DFT results

γ-TeO2 in P212121
functional: r²SCAN shifted to the HSE06 gap
n_a(589 nm): 2.16
refractive index n_b at 589 nm: 2.15
n_c(589 nm): 2.23
measured: TeO2 (P41212): refractive index = 2.208 (at 1000 nm, in the basal plane); TeO2 (paratellurite, P41212): refractive index = 2.317 (single crystal, at 1550 nm, along c)

ZnMn₁₁O₁₆ in C222
functional: r²SCAN+U shifted to the HSE06 gap
n_a(589 nm): 2.38
refractive index n_b at 589 nm: 2.03
n_c(589 nm): 2.34

CsOsCl₆ in R-3m
functional: r²SCAN+rVV10 shifted to the HSE06 gap
ordinary refractive index at 589 nm: 2.49
n_c(589 nm): 2.40

FrRbI₂ in R-3m
functional: r²SCAN shifted to the HSE06 gap + SOC
ordinary refractive index at 589 nm: 1.75
n_c(589 nm): 1.76

Rb₂AgAsS₄ in Fddd
functional: r²SCAN+rVV10 shifted to the HSE06 gap
n_a(589 nm): 2.19
refractive index n_b at 589 nm: 2.07
n_c(589 nm): 2.06

K₃PrTb₂Te₆ in C2/m
functional: r²SCAN+rVV10 shifted to the HSE06 gap
n(589 nm, E ⊥ ab): 2.60
refractive index n_b at 589 nm: 2.93
n_a(589 nm): 2.93

(NO₂)OsF₆ in Cmmm
functional: r²SCAN+rVV10 shifted to the HSE06 gap
n_a(589 nm): 1.58
refractive index n_b at 589 nm: 1.84
n_c(589 nm): 1.61

La₃MoN₅ in I4/mcm
functional: r²SCAN shifted to the HSE06 gap
ordinary refractive index at 589 nm: 3.22
n_c(589 nm): 3.46